Simulation summary

wadsleyite (magnesium orthosilicate) (Imma, #74), Ti replacing Mg (site 1 of 3), substitution level 1/8 by DD-RSH-CAM -> calculated E_LUMO − E_HOMO 4.740 eV, net magnetic moment of the simulation cell (spin only) 2 Bohr magnetons, largest atomic spin magnetic moment 1.463 Bohr magnetons
Hf2Se3Te (P2/m, #10), neutral O at an interstitial site, 24 atoms/cell by r²SCAN+D3(BJ)-ATM -> calculated E_LUMO − E_HOMO 0.000 eV
Mg2Hg3Zn2SbTe6 (P1, #1), large pair separation by r²SCAN+D4 -> calculated E_LUMO − E_HOMO 0.000 eV
NaSc2BiO6 (R3, #146) by DD-r²SCANH -> calculated E_LUMO − E_HOMO 4.079 eV
InGaPAs (P2221), Se substituting for As, 1 in 8 by optB88-vdW -> calculated E_LUMO − E_HOMO 0.000 eV
rutile germania (P42/mnm, #136), B replacing Ge, 12.5% B-doped by r²SCAN0 -> calculated E_LUMO − E_HOMO 2.785 eV, net magnetic moment of the simulation cell (spin only) 1 Bohr magnetons, largest atomic spin magnetic moment 0.807 Bohr magnetons
chalcopyrite cadmium tin arsenide (I-42d, #122), Co replacing Cd, substitution level 1/8 by r²SCAN+rVV10 -> calculated E_LUMO − E_HOMO 0.000 eV
KFeSSe (P2), neutral Fe vacancy (site 2 of 2), 48-atom cell by DFT (PBEsol) -> calculated E_LUMO − E_HOMO 0.232 eV
Ga5AlAsSb5 (Pm, #6), B replacing Ga (site 5 of 5), substitution level 1/20 by DFT-LDA -> calculated E_LUMO − E_HOMO 0.000 eV
W4MoS10 (R3m), P substituting for S (site 5 of 10), 1 in 30 by DFT-LDA -> calculated E_LUMO − E_HOMO 0.000 eV
stannous oxide (Pca21, #29), Cu replacing Sn, substitution level 1/16 by DD-PBE0 -> calculated E_LUMO − E_HOMO 1.375 eV, net magnetic moment of the simulation cell (spin only) 1 Bohr magnetons, largest atomic spin magnetic moment 0.656 Bohr magnetons
In4PAsSb2 (P-4m2), neutral P vacancy, 32-atom cell by DFT (PBEsol) -> calculated E_LUMO − E_HOMO 0.000 eV
ZnBiO3 (P-1, #2) by HSE06 hybrid DFT -> calculated E_LUMO − E_HOMO 2.194 eV
In2Al2N3P (Pm, #6), neutral native P interstitial, 32 atoms/cell by HSE06 hybrid DFT -> calculated E_LUMO − E_HOMO 0.000 eV
Sr3CaIrO6 (R-3c, #167), S replacing O, substitution level 1/24 by HISS -> calculated E_LUMO − E_HOMO 2.221 eV, net magnetic moment of the simulation cell (spin only) 4 Bohr magnetons, largest atomic spin magnetic moment 0.640 Bohr magnetons
Cu2InGaS4 (I-42m) by PBEsol+D3(BJ) -> calculated E_LUMO − E_HOMO 0.146 eV